DFT results

Compound & Space group & Functional & Result \\
\hline
Fe3B2 & P4/mbm, no. 127 & r2SCAN meta-GGA & elastic stiffness C11 456 GPa; elastic stiffness C12 123 GPa; elastic stiffness C13 152 GPa; elastic stiffness C33 347 GPa; elastic stiffness C44 191 GPa; elastic stiffness C66 151 GPa \\
NiCoP2S6 & C2 & r2SCAN+rVV10 & elastic stiffness C44 8.4 GPa; elastic stiffness C55 9.1 GPa; elastic stiffness C66 51.5 GPa; elastic stiffness C15 1.7 GPa; elastic stiffness C25 -1.6 GPa; elastic stiffness C35 0.2 GPa \\
MgZnSeS & P3m1, no. 156 & r2SCAN meta-GGA & elastic stiffness C11 97.3 GPa; elastic stiffness C12 48.8 GPa; elastic stiffness C13 39.5 GPa; elastic stiffness C33 104 GPa; elastic stiffness C44 19.3 GPa; elastic stiffness C14 -1.3 GPa \\
La2MnIr3P4 & P-4m2 & r2SCAN meta-GGA & elastic stiffness C11 254 GPa; elastic stiffness C12 104 GPa; elastic stiffness C13 106 GPa; elastic stiffness C33 240 GPa; elastic stiffness C44 84.4 GPa; elastic stiffness C66 56.4 GPa \\
Ba3Sr4Au4 & Immm, no. 71 & r2SCAN meta-GGA & elastic stiffness C44 5.3 GPa; elastic stiffness C55 8.5 GPa; elastic stiffness C66 12.0 GPa \\
C4H6Ag2F6O7S2 & P-1, no. 2 & r2SCAN+rVV10 & elastic stiffness C44 4.3 GPa; elastic stiffness C55 8.3 GPa; elastic stiffness C66 9.6 GPa; elastic stiffness C14 -0.3 GPa; elastic stiffness C15 -1.5 GPa; elastic stiffness C16 -0.6 GPa \\
Mg15V & P-6m2, no. 187 & r2SCAN meta-GGA & elastic stiffness C11 77.9 GPa; elastic stiffness C12 28.7 GPa; elastic stiffness C13 19.8 GPa; elastic stiffness C33 88.2 GPa; elastic stiffness C44 27.7 GPa \\
VAl13 & C2/m & r2SCAN meta-GGA & elastic stiffness C11 207 GPa; elastic stiffness C12 55.1 GPa; elastic stiffness C13 67.9 GPa; elastic stiffness C22 124 GPa; elastic stiffness C23 85.9 GPa; elastic stiffness C33 122 GPa \\